Relaxed structures from a DFT study of interstitial H near the interface of monoclinic ZrO2(001) on amorphous SiO2

They can include metastable forms and reference structures, such as a clean host or a free molecule. Learned potentials proposed many of the starting structures, and made any amorphous part.

A periodic cell (HO178Si39Zr50, charge +1), relaxed in r2SCAN:
268
Lattice="11.5549 0 0 0.1303 11.6515 0 0 0 26.6745" pbc="T T T"
O 0.559 4.123 0.043
O 10.599 1.856 0.096
O 2.908 8.712 0.077
O 8.029 8.919 0.102
O 3.483 11.419 0.062
O 1.194 6.808 0.203
O 6.21 4.196 0.305
O 2.801 2.297 0.491
O 9.751 5.35 0.543
O 0.605 9.387 0.484
O 7.511 0.282 0.6
Zr 5.743 11.491 0.645
O 5.498 7.076 0.754
Zr 3.569 6.828 0.962
Zr 10.094 9.083 0.973
Zr 0.804 2.257 1.228
Zr 7.83 4.529 1.228
Zr 9.198 0.793 1.386
Zr 4.767 3.215 1.377
Zr 2.434 10.183 1.536
Zr 0.148 5.635 1.58
Zr 6.88 8.053 1.661
O 1.209 0.323 1.787
O 8.384 2.718 1.819
O 3.662 4.933 1.773
O 5.928 9.82 1.9
O 10.753 7.429 2.036
O 5.507 1.471 2.368
O 10.203 10.788 2.41
O 7.807 6.218 2.471
O 0.914 3.817 2.553
O 3.314 8.444 2.575
O 8.696 8.731 2.739
O 10.907 1.76 2.757
O 6.35 4.05 2.839
O 1.726 6.324 2.832
O 3.895 11.054 2.787
O 3.537 2.865 3.228
O 10.404 5.162 3.243
O 8.176 0.556 3.279
O 1.243 9.813 3.268
O 5.916 7.637 3.494
Zr 0.215 0.004 3.671
Zr 7.199 2.316 3.701
Zr 2.649 4.653 3.724
Zr 9.579 7.031 3.733
Zr 4.88 9.431 3.76
Zr 4.002 1.067 4.024
Zr 1.786 8.011 4.131
Zr 8.738 10.396 4.097
Zr 10.94 3.39 4.16
Zr 6.372 5.743 4.174
O 1.952 0.774 4.446
O 8.928 3.045 4.547
O 4.367 5.413 4.519
O 6.719 10.083 4.508
O 11.327 7.594 4.616
O 5.892 1.333 5.055
O 1.298 3.669 5.127
O 8.273 5.98 5.149
O 10.617 10.643 5.069
O 3.661 8.322 5.183
O 11.242 1.477 5.375
O 6.66 3.814 5.422
O 9.037 8.45 5.425
O 4.421 10.811 5.38
O 2.091 6.123 5.455
O 3.607 2.098 5.918
O 1.365 9.079 5.936
O 8.338 11.438 5.936
O 10.568 4.443 5.988
O 5.999 6.686 6.077
Zr 1.6 1.749 6.32
Zr 6.335 11.053 6.331
Zr 8.542 4.092 6.383
Zr 3.959 6.412 6.416
Zr 10.944 8.686 6.387
Zr 9.973 0.419 6.724
Zr 5.344 2.779 6.73
Zr 0.77 5.106 6.806
Zr 7.757 7.408 6.821
Zr 3.126 9.737 6.766
O 2.176 11.551 7.105
O 9.062 2.267 7.202
O 4.42 4.591 7.207
O 6.818 9.225 7.197
O 11.42 6.918 7.306
O 6.236 1.079 7.7
O 10.943 10.376 7.686
O 1.642 3.398 7.756
O 8.626 5.712 7.83
O 4.023 8.039 7.814
O 0.099 1.291 8.005
O 7.072 3.656 8.044
O 4.827 10.603 7.98
O 2.462 5.969 8.101
O 9.433 8.249 8.122
O 1.986 9.364 8.544
O 8.828 0.061 8.553
O 4.264 2.45 8.568
O 11.202 4.74 8.676
O 6.674 7.08 8.735
Zr 7.964 1.893 8.941
Zr 1.084 11.2 8.937
Zr 3.336 4.251 9.032
Zr 5.696 8.881 8.999
Zr 10.314 6.563 9.135
Zr 4.7 0.619 9.314
Zr 0.154 2.918 9.413
Zr 9.432 9.925 9.396
Zr 7.137 5.254 9.477
Zr 2.494 7.624 9.496
O 2.715 0.224 9.748
O 7.45 9.529 9.89
O 9.708 2.418 9.958
O 5.137 4.906 9.955
O 0.511 7.171 10.01
O 6.611 0.83 10.318
O 11.298 10.207 10.26
O 2.014 3.201 10.364
O 8.996 5.444 10.512
O 4.422 7.812 10.457
O 0.456 0.987 10.615
O 7.399 3.308 10.587
O 5.164 10.329 10.57
O 2.852 5.643 10.702
O 9.732 7.956 10.881
O 4.338 1.659 11.119
O 2.096 8.962 11.17
O 9.001 11.069 11.198
O 11.322 3.911 11.321
Zr 2.315 1.216 11.61
O 6.745 6.202 11.616
Zr 7.065 10.669 11.6
Zr 9.29 3.62 11.658
Zr 4.73 5.975 11.717
Zr 0.112 8.338 11.814
Zr 6.15 2.267 11.851
Zr 10.807 11.648 11.906
Zr 3.845 9.552 11.963
Zr 1.563 4.631 12.094
Zr 8.566 6.948 12.409
O 3.096 11.267 12.454
O 5.015 3.876 12.605
O 1.484 6.955 12.64
O 7.554 8.857 12.581
O 11.029 9.931 12.774
O 7.238 0.735 12.94
O 9.682 1.683 12.91
O 2.55 2.914 12.926
O 7.665 3.138 13.123
O 4.017 7.805 13.096
O 0.692 0.626 13.211
O 9.431 5.018 13.154
O 5.552 10.597 13.157
O 10.599 7.119 13.305
O 3.303 5.468 13.355
H 7.206 8.855 13.483
Si 4.003 3.091 13.638
O 4.767 1.583 13.686
Si 8.274 1.758 13.736
O 0.478 4.815 13.721
Si 2.728 6.958 13.673
Si 10.69 5.62 14.033
Si 5.054 0.039 14.309
O 1.579 9.874 14.315
O 8.14 7.05 14.406
Si 0.843 11.359 14.536
O 3.882 3.537 15.137
O 2.287 7.468 15.148
O 3.97 11.053 15.124
O 10.893 11.115 15.134
O 8.197 1.714 15.354
O 6.155 0.253 15.456
O 10.476 5.379 15.614
Si 1.605 8.869 15.613
O 9.057 9.196 15.605
O 1.565 0.386 15.752
Si 8.345 7.736 15.85
O 11.616 8.74 16.058
Si 10.438 9.873 16.091
Si 6.886 1.399 16.319
Si 2.948 11.188 16.358
O 5.98 2.744 16.515
O 6.886 7.924 16.498
Si 4.59 3.602 16.578
O 2.464 9.674 16.741
O 4.77 5.179 16.863
O 9.178 6.97 17.032
Si 10.377 5.89 17.149
O 3.471 0.323 17.592
O 3.504 2.982 17.588
O 0.219 6.575 17.586
O 10.28 10.443 17.574
O 4.663 7.752 17.704
O 7.211 0.777 17.771
Si 6.167 8.373 17.864
Si 4.254 6.204 18.017
O 6.387 9.966 17.952
O 10.117 4.75 18.305
O 2.675 6.085 18.254
Si 3.088 1.673 18.423
O 1.511 1.634 18.736
Si 1.224 6.447 18.845
Si 7.073 11.171 18.794
Si 10.122 10.718 19.149
O 5.056 5.718 19.331
O 6.735 7.748 19.262
O 8.522 10.812 19.447
O 10.787 0.421 19.516
O 1.295 7.834 19.649
O 3.994 1.721 19.739
Si 10.824 4.432 19.768
O 0.65 5.284 19.813
Si 0.39 1.477 19.903
O 5.979 11.473 19.943
O 11.184 2.887 20.022
O 10.823 9.518 19.986
Si 6.227 6.481 20.134
O 7.47 5.5 20.387
Si 0.718 9.033 20.54
O 1.821 10.234 20.498
Si 4.837 0.79 20.746
O 9.876 4.853 21.012
O 1.183 1.009 21.261
O 5.844 1.744 21.562
Si 8.4 5.019 21.621
O 5.555 6.872 21.568
Si 2.21 11.34 21.637
O 3.817 11.649 21.61
O 5.285 4.248 22.048
O 0.554 8.58 22.092
O 7.797 3.597 22.187
Si 6.285 3.027 22.417
Si 5.103 5.748 22.646
O 8.37 6.182 22.777
O 1.735 10.699 23.074
O 3.603 5.869 23.174
Si 0.767 9.419 23.459
O 6.088 2.508 23.949
O 6.063 5.88 23.946
O 10.895 9.901 24.027
Si 7.472 6.63 24.067
O 7.231 8.207 24.309
O 10.222 0.703 24.389
O 1.721 4.731 24.401
O 11.357 2.998 24.465
O 8.385 10.481 24.542
O 3.557 1.447 24.628
Si 3.24 5.202 24.613
O 1.36 8.47 24.63
O 10.794 5.518 24.813
Si 4.831 2.451 24.942
Si 9.911 10.858 24.855
O 4.156 3.911 24.997
Si 0.346 4.385 25.107
Si 11.199 1.619 25.249
Si 7.381 9.471 25.329
O 8.222 6.056 25.398
O 1.141 1.058 25.702
O 3.471 6.24 25.779
Si 9.779 6.245 25.836
O 6.039 10.255 25.752
Si 2.774 1.094 26.008
O 10.227 7.759 26.065
Si 1.407 8.288 26.23
O 5.263 1.85 26.405
O 10.06 10.857 26.478

A periodic cell (HO178Si39Zr50, charge -1), relaxed in r2SCAN:
268
Lattice="11.5549 0 0 0.1303 11.6515 0 0 0 26.6745" pbc="T T T"
O 0.55 4.135 0.049
O 10.601 1.862 0.101
O 2.893 8.725 0.083
O 8.021 8.922 0.103
O 3.481 11.43 0.052
O 1.178 6.815 0.195
O 6.223 4.212 0.292
O 2.787 2.311 0.476
O 9.743 5.366 0.534
O 0.59 9.399 0.49
O 7.502 0.289 0.603
Zr 5.731 11.504 0.683
O 5.476 7.094 0.763
Zr 3.549 6.842 0.991
Zr 10.081 9.094 0.994
Zr 0.8 2.265 1.247
Zr 7.831 4.535 1.238
Zr 9.188 0.801 1.403
Zr 4.776 3.232 1.383
Zr 0.141 5.646 1.598
Zr 2.429 10.197 1.55
Zr 6.873 8.052 1.679
O 1.208 0.336 1.781
O 8.388 2.724 1.812
O 3.66 4.938 1.751
O 5.94 9.83 1.901
O 10.743 7.438 2.026
O 5.505 1.474 2.351
O 10.198 10.792 2.408
O 7.802 6.224 2.472
O 0.909 3.826 2.556
O 3.315 8.457 2.576
O 8.692 8.738 2.742
O 10.902 1.765 2.761
O 6.344 4.051 2.825
O 1.74 6.336 2.81
O 3.908 11.067 2.761
O 3.539 2.88 3.208
O 10.406 5.176 3.242
O 8.175 0.567 3.281
O 1.246 9.83 3.266
O 5.918 7.652 3.497
Zr 0.209 0.02 3.695
Zr 7.198 2.33 3.719
Zr 2.647 4.664 3.733
Zr 9.579 7.047 3.756
Zr 4.884 9.449 3.773
Zr 3.997 1.082 4.029
Zr 8.735 10.406 4.125
Zr 10.938 3.397 4.184
Zr 6.376 5.748 4.191
Zr 1.791 8.025 4.152
O 1.947 0.785 4.43
O 8.926 3.056 4.538
O 4.366 5.432 4.492
O 6.716 10.093 4.507
O 11.331 7.611 4.602
O 5.887 1.35 5.04
O 1.303 3.69 5.118
O 8.28 5.998 5.147
O 10.62 10.663 5.07
O 3.675 8.342 5.182
O 11.245 1.497 5.382
O 6.658 3.827 5.396
O 2.093 6.144 5.435
O 9.048 8.467 5.422
O 4.415 10.84 5.361
O 3.597 2.12 5.878
O 1.376 9.084 5.931
O 8.337 11.44 5.94
O 10.565 4.447 5.986
O 6.002 6.687 6.068
Zr 1.603 1.755 6.34
Zr 8.532 4.085 6.41
Zr 3.958 6.43 6.421
Zr 10.951 8.706 6.407
Zr 6.326 11.058 6.356
Zr 5.333 2.798 6.735
Zr 9.958 0.44 6.773
Zr 0.769 5.121 6.815
Zr 7.764 7.415 6.843
Zr 3.148 9.755 6.79
O 2.177 11.555 7.087
O 9.031 2.279 7.198
O 4.401 4.606 7.168
O 6.84 9.227 7.188
O 11.429 6.934 7.291
O 6.245 1.093 7.666
O 1.623 3.408 7.738
O 10.958 10.379 7.683
O 8.647 5.708 7.834
O 4.033 8.037 7.81
O 0.107 1.294 8.005
O 7.017 3.702 8.007
O 4.847 10.605 7.966
O 2.459 5.974 8.083
O 9.442 8.252 8.123
O 4.193 2.457 8.5
O 1.997 9.362 8.535
O 8.842 0.056 8.564
O 11.212 4.755 8.665
O 6.678 7.08 8.713
Zr 7.865 1.903 8.979
Zr 3.338 4.235 9.017
Zr 5.718 8.895 9.014
Zr 1.108 11.209 8.953
Zr 10.323 6.574 9.149
Zr 4.808 0.675 9.358
Zr 0.147 2.924 9.422
Zr 9.428 9.94 9.421
Zr 7.159 5.258 9.483
Zr 2.516 7.62 9.497
O 2.72 0.235 9.729
O 9.733 2.427 9.945
O 5.145 4.885 9.943
O 7.459 9.495 9.892
O 0.53 7.167 10
O 11.332 10.194 10.266
O 6.788 0.626 10.35
O 2.032 3.19 10.356
O 4.442 7.789 10.45
O 9.032 5.491 10.523
O 0.454 0.987 10.624
O 7.487 3.392 10.562
O 5.16 10.312 10.574
O 2.856 5.64 10.698
O 9.762 7.962 10.889
O 4.327 1.599 11.137
O 2.118 8.936 11.156
O 11.353 3.934 11.31
O 9.049 10.971 11.258
Zr 2.335 1.184 11.588
Zr 9.303 3.574 11.649
O 6.755 6.183 11.599
Zr 7.062 10.664 11.646
Zr 6.177 2.26 11.713
Zr 4.744 5.934 11.709
Zr 0.136 8.34 11.805
Zr 10.822 11.634 11.914
Zr 3.869 9.535 11.96
Zr 1.584 4.612 12.084
Zr 8.595 6.919 12.375
O 3.067 11.218 12.459
O 5.021 3.844 12.587
O 7.565 8.788 12.581
O 1.492 6.964 12.655
O 11.11 9.926 12.803
O 9.694 1.647 12.931
O 2.558 2.893 12.913
O 7.235 0.703 12.974
O 7.7 3.134 13.07
O 9.454 5.012 13.146
O 4.038 7.791 13.105
O 0.699 0.627 13.241
O 5.532 10.533 13.208
O 10.61 7.121 13.319
O 3.312 5.459 13.352
H 7.161 8.747 13.458
Si 4.026 3.035 13.603
O 4.716 1.519 13.696
Si 8.259 1.752 13.71
O 0.502 4.811 13.727
Si 2.746 6.948 13.668
Si 10.707 5.611 14.015
Si 5.042 0.009 14.319
O 8.137 7 14.414
O 1.605 9.864 14.35
Si 0.848 11.341 14.541
O 3.909 3.528 15.1
O 2.313 7.449 15.16
O 3.979 11.019 15.178
O 10.902 11.086 15.161
O 8.179 1.741 15.343
O 6.141 0.245 15.476
O 10.493 5.366 15.609
Si 1.618 8.841 15.623
O 9.063 9.16 15.617
O 1.558 0.362 15.781
Si 8.342 7.7 15.834
O 11.625 8.7 16.062
Si 10.447 9.833 16.089
Si 6.883 1.403 16.301
Si 2.935 11.157 16.38
O 5.972 2.74 16.541
Si 4.577 3.588 16.547
O 6.889 7.914 16.503
O 2.451 9.644 16.779
O 4.741 5.165 16.862
O 9.16 6.936 17.039
Si 10.37 5.869 17.134
O 3.476 2.963 17.546
O 3.436 0.29 17.636
O 0.202 6.561 17.602
O 10.286 10.388 17.586
O 4.657 7.745 17.7
O 7.225 0.78 17.76
Si 6.162 8.371 17.854
Si 4.241 6.198 18.008
O 6.375 9.964 17.954
O 10.114 4.725 18.299
O 2.665 6.089 18.272
Si 3.068 1.672 18.409
O 1.492 1.662 18.738
Si 7.068 11.18 18.774
Si 1.208 6.436 18.853
Si 10.112 10.704 19.144
O 5.045 5.715 19.325
O 6.718 7.755 19.264
O 8.512 10.809 19.442
O 10.777 0.414 19.498
O 3.978 1.749 19.727
O 1.266 7.82 19.668
Si 10.809 4.422 19.765
O 0.642 5.265 19.819
Si 0.372 1.474 19.896
O 5.975 11.499 19.924
O 11.154 2.876 20.043
O 10.807 9.524 20.019
Si 6.208 6.486 20.129
O 7.452 5.504 20.382
O 1.815 10.224 20.496
Si 0.705 9.029 20.553
Si 4.826 0.811 20.724
O 9.858 4.862 21.005
O 1.166 1 21.252
O 5.828 1.764 21.549
O 3.679 0.007 21.584
Si 8.384 5.034 21.617
O 5.533 6.879 21.561
Si 2.204 11.338 21.627
O 5.268 4.263 22.049
O 0.553 8.581 22.107
O 7.779 3.614 22.186
Si 6.267 3.041 22.417
Si 5.089 5.762 22.651
O 8.356 6.208 22.759
O 1.74 10.702 23.067
O 3.592 5.89 23.182
Si 0.762 9.432 23.469
O 6.075 2.515 23.942
O 6.062 5.897 23.937
O 10.888 9.929 24.014
Si 7.468 6.655 24.063
O 7.215 8.229 24.306
O 10.206 0.72 24.394
O 1.716 4.737 24.405
O 11.352 3.008 24.472
O 8.379 10.487 24.542
O 3.549 1.465 24.623
Si 3.232 5.222 24.628
O 1.351 8.489 24.639
O 10.793 5.53 24.809
Si 4.822 2.465 24.948
Si 9.901 10.872 24.862
O 4.159 3.931 24.982
Si 0.341 4.395 25.118
Si 11.195 1.627 25.258
Si 7.368 9.489 25.343
O 8.229 6.076 25.376
O 1.135 1.048 25.676
O 3.462 6.261 25.786
Si 9.781 6.266 25.834
O 6.03 10.275 25.758
Si 2.764 1.102 26.006
O 10.224 7.781 26.051
Si 1.393 8.3 26.244
O 5.259 1.869 26.403
O 10.054 10.865 26.477

A periodic cell (HO178Si39Zr50, charge +1), relaxed in r2SCAN:
268
Lattice="11.5549 0 0 0.1303 11.6515 0 0 0 26.6745" pbc="T T T"
O 0.564 4.119 0.046
O 10.6 1.855 0.099
O 2.912 8.704 0.088
O 8.028 8.917 0.103
O 3.483 11.412 0.064
O 1.19 6.805 0.2
O 6.21 4.186 0.31
O 2.807 2.29 0.503
O 9.759 5.345 0.548
O 0.61 9.386 0.488
O 7.513 0.268 0.615
Zr 5.743 11.484 0.65
O 5.49 7.054 0.78
Zr 3.557 6.815 0.981
Zr 10.096 9.08 0.973
Zr 0.806 2.252 1.232
Zr 7.833 4.523 1.227
Zr 9.203 0.79 1.39
Zr 4.773 3.205 1.387
Zr 2.439 10.18 1.541
Zr 0.153 5.63 1.583
Zr 6.881 8.043 1.658
O 1.213 0.319 1.791
O 8.385 2.712 1.817
O 3.661 4.914 1.779
O 5.915 9.802 1.89
O 10.757 7.424 2.032
O 5.514 1.463 2.376
O 10.21 10.784 2.412
O 7.813 6.211 2.469
O 0.922 3.811 2.56
O 3.318 8.441 2.582
O 8.699 8.728 2.728
O 10.911 1.757 2.758
O 6.356 4.045 2.845
O 1.742 6.322 2.821
O 3.902 11.055 2.789
O 10.417 5.159 3.248
O 8.193 0.559 3.289
O 3.555 2.86 3.26
O 1.253 9.812 3.275
O 5.936 7.635 3.51
Zr 0.221 0.002 3.675
Zr 7.203 2.309 3.706
Zr 2.652 4.645 3.728
Zr 9.579 7.025 3.725
Zr 4.883 9.421 3.758
Zr 4.01 1.055 4.041
Zr 1.789 8.003 4.132
Zr 8.748 10.388 4.09
Zr 10.945 3.383 4.166
Zr 6.375 5.734 4.176
O 1.96 0.777 4.452
O 8.931 3.054 4.54
O 4.369 5.41 4.519
O 6.722 10.099 4.48
O 11.328 7.592 4.607
O 5.901 1.324 5.062
O 1.31 3.656 5.139
O 8.275 5.972 5.145
O 10.625 10.634 5.068
O 3.666 8.305 5.184
O 11.244 1.472 5.373
O 6.658 3.797 5.437
O 2.091 6.114 5.449
O 9.033 8.445 5.405
O 4.421 10.796 5.377
O 1.367 9.063 5.938
O 8.345 11.41 5.941
O 3.626 2.057 5.978
O 10.576 4.428 5.997
O 6 6.646 6.093
Zr 1.603 1.742 6.329
Zr 6.343 11.041 6.314
Zr 8.547 4.084 6.389
Zr 3.961 6.398 6.418
Zr 10.938 8.682 6.376
Zr 9.974 0.416 6.725
Zr 5.364 2.77 6.756
Zr 0.776 5.106 6.811
Zr 7.759 7.4 6.808
Zr 3.123 9.721 6.759
O 6.775 9.194 7.149
O 2.17 11.533 7.099
O 9.049 2.255 7.186
O 4.402 4.557 7.21
O 11.421 6.916 7.292
O 6.234 1.048 7.698
O 10.949 10.367 7.685
O 1.662 3.391 7.774
O 8.63 5.707 7.821
O 4.023 8.027 7.813
O 0.107 1.294 7.998
O 4.817 10.594 7.975
O 7.079 3.644 8.064
O 2.468 5.967 8.092
O 9.426 8.252 8.083
O 2 9.366 8.549
O 8.859 0.077 8.554
O 4.338 2.453 8.698
O 11.226 4.746 8.68
O 6.702 7.089 8.748
Zr 1.088 11.194 8.932
Zr 7.977 1.885 8.961
Zr 3.338 4.245 9.041
Zr 5.706 8.87 8.996
Zr 10.309 6.577 9.131
Zr 4.719 0.558 9.279
Zr 0.15 2.925 9.402
Zr 9.438 9.912 9.383
Zr 7.162 5.258 9.484
Zr 2.497 7.616 9.49
O 2.681 0.293 9.751
O 7.433 9.61 9.789
O 9.71 2.465 9.933
O 5.145 4.933 9.939
O 0.53 7.161 9.991
O 6.585 0.888 10.322
O 11.309 10.204 10.266
O 2.04 3.147 10.394
O 9.027 5.436 10.478
O 4.425 7.805 10.467
O 0.369 0.99 10.613
O 7.426 3.337 10.622
O 5.15 10.324 10.576
O 2.847 5.623 10.685
O 9.758 7.982 10.802
O 2.097 8.969 11.169
O 8.991 11.08 11.169
O 4.344 1.439 11.279
O 11.356 3.9 11.33
Zr 2.126 1.249 11.637
O 6.749 6.176 11.624
Zr 9.325 3.68 11.674
Zr 4.744 5.986 11.695
Zr 7.097 10.549 11.676
H 4.309 0.618 11.829
Zr 0.096 8.329 11.783
Zr 6.266 2.284 11.891
Zr 10.754 11.61 11.915
Zr 3.832 9.548 11.97
Zr 1.576 4.647 12.117
O 3.09 11.311 12.403
O 4.993 3.813 12.541
Zr 8.477 7.105 12.48
O 7.578 8.846 12.451
O 1.49 6.947 12.615
O 11.004 9.905 12.783
O 9.714 1.675 12.93
O 7.283 0.714 12.965
O 2.545 2.892 12.96
O 4.009 7.818 13.102
O 5.501 10.654 13.145
O 0.689 0.615 13.203
O 7.687 3.115 13.162
O 9.45 4.982 13.19
O 3.323 5.472 13.334
O 10.581 7.128 13.265
Si 4.018 3.066 13.64
O 0.487 4.853 13.729
Si 2.728 6.957 13.659
O 4.792 1.578 13.752
Si 8.318 1.732 13.767
Si 10.681 5.648 14.035
O 1.589 9.875 14.302
Si 5.073 0.03 14.363
O 8.184 7.029 14.467
Si 0.849 11.353 14.538
O 3.947 3.602 15.114
O 2.267 7.455 15.132
O 10.895 11.124 15.124
O 3.982 11.038 15.16
O 8.229 1.698 15.385
O 6.188 0.226 15.494
O 10.505 5.443 15.628
Si 1.59 8.856 15.597
O 9.035 9.236 15.645
O 1.574 0.381 15.749
Si 8.339 7.769 15.884
O 11.596 8.738 16.02
Si 10.435 9.889 16.094
Si 6.913 1.387 16.344
Si 2.938 11.166 16.376
O 5.998 2.728 16.52
O 6.879 7.921 16.532
Si 4.614 3.596 16.577
O 2.437 9.653 16.738
O 4.798 5.159 16.919
O 9.191 7.018 17.069
Si 10.39 5.938 17.165
O 3.501 2.937 17.534
O 3.445 0.281 17.627
O 0.23 6.622 17.617
O 10.336 10.471 17.578
O 4.657 7.747 17.731
O 7.232 0.778 17.801
Si 6.159 8.378 17.891
O 6.379 9.971 17.974
Si 4.26 6.197 18.05
O 10.133 4.781 18.31
O 2.679 6.065 18.263
Si 3.09 1.66 18.422
O 1.517 1.645 18.751
Si 7.087 11.165 18.814
Si 1.241 6.46 18.866
Si 10.147 10.72 19.155
O 6.726 7.764 19.294
O 5.045 5.733 19.381
O 8.543 10.788 19.444
O 10.791 0.429 19.547
O 4.02 1.727 19.722
O 1.348 7.844 19.673
Si 10.829 4.451 19.774
O 0.655 5.303 19.834
Si 0.394 1.493 19.918
O 11.187 2.904 20.022
O 10.853 9.515 19.981
O 6.003 11.477 19.971
Si 6.227 6.497 20.167
O 7.471 5.512 20.407
Si 0.748 9.044 20.547
O 1.836 10.258 20.508
Si 4.851 0.803 20.748
O 9.879 4.864 21.02
O 1.19 1.032 21.277
O 3.694 0.025 21.617
O 5.851 1.765 21.561
Si 8.406 5.027 21.634
O 5.568 6.888 21.607
Si 2.219 11.363 21.65
O 5.292 4.26 22.066
O 0.576 8.594 22.099
O 7.804 3.605 22.202
Si 6.292 3.037 22.429
Si 5.109 5.755 22.671
O 8.376 6.183 22.796
O 1.745 10.716 23.085
O 3.607 5.876 23.193
Si 0.781 9.431 23.466
O 6.093 2.506 23.957
O 6.066 5.876 23.974
O 10.904 9.904 24.032
Si 7.475 6.629 24.084
O 7.232 8.207 24.315
O 10.224 0.703 24.392
O 1.723 4.728 24.405
O 11.357 2.997 24.467
O 8.391 10.479 24.543
O 3.56 1.444 24.634
Si 3.241 5.197 24.625
O 1.373 8.479 24.636
O 10.795 5.515 24.817
Si 4.835 2.447 24.949
Si 9.916 10.857 24.857
O 4.158 3.906 25.003
Si 0.348 4.383 25.11
Si 11.201 1.619 25.253
Si 7.383 9.473 25.33
O 8.223 6.057 25.417
O 1.144 1.061 25.71
O 6.042 10.259 25.75
O 3.47 6.229 25.797
Si 9.784 6.243 25.843
Si 2.777 1.091 26.015
O 10.229 7.758 26.065
Si 1.412 8.287 26.234
O 5.266 1.842 26.411
O 10.063 10.856 26.481
